scalar-relativistic r²SCAN predicts that a neutral As atom interacting with a neutral Cs atom in vacuum (lowest of the calculated electronic states) has an ε_HOMO(R = 0.7 Å) of -3.50 eV, an ε_HOMO(R = 0.8 Å) of -3.70 eV, an ε_HOMO(R = 0.9 Å) of -3.83 eV, an ε_HOMO(R = 1 Å) of -3.99 eV, an ε_HOMO(R = 1.1 Å) of -4.11 eV and an ε_HOMO(R = 1.2 Å) of -4.19 eV.
r2SCAN gives (Mg, Zr)-codoped w-Al0.75Sc0.25N with Mg on 8.33% and Zr on 8.33% of cation sites (no applied stress, one SQS realization with cell contents Al28Sc12Zr4Mg4N48) (remark: not checked against measurements) a lattice constant a of 3.303 angstrom and a lattice constant c of 5.017 angstrom.
RPBE//rev-vdW-DF2 gives the reaction 2 NiSi(s) + NiCl2(g) → 3/2 Ni2Si(s) + 1/2 SiCl4(g) (remark: this method missed its lab check, putting depositions too far uphill) an electronic reaction energy ΔE_r of -2.79 eV, a Gibbs free energy change at 200 °C for gaseous reactants and products each at 1 bar of -2.29 eV, a Gibbs free energy change at 300 °C for gaseous reactants and products each at 1 bar of -2.20 eV and a Gibbs free energy change at 400 °C for gaseous reactants and products each at 1 bar of -2.10 eV.
r²SCAN+rVV10//rev-vdW-DF2 predicts that MoO(OH)Cl2* on Mo(321) (remark: the same calculation in rev-vdW-DF2 missed its lab check) has an energy of formation from Mo(s), HCl(g), H2O(g) and H2(g) of -7.15 eV.